DFT results

compound  method  remark  result
R-3m Ba2NF(0001) on P-3m1 Nd2O3(0001)  r2SCAN+rVV10  -  work of separation per unit area 1.02 J/m²; shortest distance across the interface 2.31 Å; interface dipole Δ -0.148 eV
P6/mmm AlB2(10-11) on Fm-3m Ni(110)  r2SCAN+rVV10  -  work of separation per unit area 3.93 J/m²; shortest distance across the interface 1.90 Å; Φ(AlB2) − Φ(Ni) 0.210 eV
Pm-3m VRh3(110) on Pnma Na2S5(011)  r2SCAN+rVV10  this method failed a lab check: work of separation  work of separation per unit area 3.32 J/m²
hexagonal GaN(10-10)/ZnPtF6(01-12) junction  r2SCAN+rVV10  -  work of separation per unit area 0.861 J/m²; shortest distance across the interface 1.94 Å; interface dipole Δ -2.00 eV